Calculated properties

## bare Si(100), with buckled dimers (p(2×2)), C atom (bonded to H and 2 C; one of 3 alike) of intact adsorbed aniline, coverage 0.85 per nm²
HSE06 ΔSCF on r2SCAN+rVV10 geometries results
remark: less sure, as electrons probably drifted into a level that the hole pulls down
carbon 1s ionisation energy referred to the adsorbate-free surface's vacuum level after calibration against a single measured line: 289.61 eV